ωB97M-V//ωB97X-D3(BJ) run on gaseous Mo(acac)3⁻, triplet, anion of: tris(acetylacetonato)molybdenum (remark: spin-contaminated) finished: electronic spin-state splitting E_quintet − E_triplet = 0.41 eV